Calculated properties

crystal, symmetry, method, computed minimum direct band gap [eV]
monoclinic CaSi₂O₅, -, HSEsol, 7.25
monoclinic TlGaSe2, C2/c, r2SCAN-L, 1.70